First-principles data

With r²SCAN, we obtain for WSI [F4̄3m, No. 216] an average volume per atom of 23.7 Å^3/atom.

With r²SCAN, we obtain for KHoTi₂O₆ [Cmmm, No. 65] an average volume per atom of 11.4 Å^3/atom.

With r²SCAN+rVV10, we obtain for Na₂LiNdBi₂ [P3m1, No. 156] an average volume per atom of 26.9 Å^3/atom.

Calculations on CsLi(NH₂)₂ [P6₂22, No. 180] with r²SCAN+rVV10 yield an average volume per atom of 11.6 Å^3/atom.

Calculations on K₂Na(BF₄)₃ [P3̄c1, No. 165] with r²SCAN+rVV10 yield an average volume per atom of 14.0 Å^3/atom.

Calculations on TlCu₃TiSe₄ [P4̄3m, No. 215] with r²SCAN+rVV10 yield an average volume per atom of 24.3 Å^3/atom.

Calculations on SrCaSi₂P₄ [I4̄, No. 82] with r²SCAN yield an average volume per atom of 22.3 Å^3/atom.

With r²SCAN+rVV10, we obtain for BaAgAuSe2 [I-4m2] an average volume per atom of 24.3 Å^3/atom.

Calculations on Zr₂N₂ICl [Pmmn, No. 59] with r²SCAN+rVV10 yield an average volume per atom of 21.9 Å^3/atom.

With r²SCAN+rVV10, we obtain for ZnIn4Sb5 [I-4] an average volume per atom of 33.0 Å^3/atom.

Calculations on ScIrSn [Pnma, No. 62] with r²SCAN+rVV10 yield an average volume per atom of 19.2 Å^3/atom.

With r²SCAN, we obtain for Pt2BeGa2Si [R3m] an average volume per atom of 15.9 Å^3/atom.

With optB86b-vdW, we obtain for Tl₃In₂Cl₇ [R3, No. 146] an average volume per atom of 33.9 Å^3/atom.

With r²SCAN+rVV10, we obtain for NbGeAs [P4/nmm, No. 129] an average volume per atom of 16.9 Å^3/atom.

Calculations on YGaTeO₆ [P312, No. 149] with HSE yield an average volume per atom of 12.2 Å^3/atom.

Calculations on KInO [C2/m, No. 12] with r²SCAN+rVV10 yield an average volume per atom of 22.2 Å^3/atom.